DFT results

Q: What does PBE with spin-orbit coupling, by independent particles and with the shift to HSE06's gap give for RbH₂IBr₂ in Cm (gap: HSE06, wavelength: 589, thickness: 500)?
A: The ion-clamped dielectric constant (independent-particle approximation, SOC included) is 3.16.